| Formula | Space group | Theory | Enthalpy of formation [eV atom⁻¹] |
|---|---|---|---|
| rhombohedral ordered PbSe0.5Te0.5 | R3m | r²SCAN+rVV10 | -0.34 |
| hexagonal ordered GaTe0.5Se0.5 | P6_3mc | PET-MAD-S 1.6+D3(BJ) (machine-learned potential) | -0.54 |